Computed values

| crystal | space group | system | theory | remark | result |
|---|---|---|---|---|---|
| lutetium tritelluride (LuTe<sub>3</sub>) | Cmcm | - | r2SCAN+D4 | - | shear modulus 23 GPa; Young's modulus 59 GPa |
| ZrNb<sub>2</sub>WO<sub>4</sub>(AsO<sub>4</sub>)<sub>4</sub> | P4 | - | r2SCAN+rVV10 | - | density 5.17 g/cm³; cohesive energy 5.59 eV/atom |
| Pt4Zn2Ga | Immm | - | optB86b-vdW | - | volume 15 Å³ per atom |
| RbNaMo2O4 | P63/mmc | - | r2SCAN+U | - | shear modulus 59 GPa; Young's modulus 150 GPa |
| K<sub>2</sub>HfTe<sub>2</sub>Cl | P-3m1 | - | PBEsol | - | shear modulus 18 GPa; Young's modulus 46 GPa |
| Hg<sub>2</sub>As<sub>3</sub>P | Cm | - | Boltzmann equation in r2SCAN+rVV10 | without scattering by electrons; metallic, and in good metals electrons carry most of the heat; the lattice part leaves out scattering by electrons, so may be too high | ratio of the best direction's lattice thermal conductivity to the worst's at 300 K by the Boltzmann equation in r2SCAN 7.32; lattice thermal conductivity in its worst direction at 300 K by the Boltzmann equation in r2SCAN 1.30 W/(m K); mean lattice thermal conductivity at 300 K by the Boltzmann equation in r2SCAN 6.10 W/(m K) |
| AlGeP | P3m1 | (01-14) facet | r²SCAN | may be polar | surface energy 1.1 J/m² |
| Lu<sub>2</sub>PtB<sub>3</sub>C<sub>3</sub>Bi | R3 | - | r²SCAN | - | volume 15 Å³ per atom |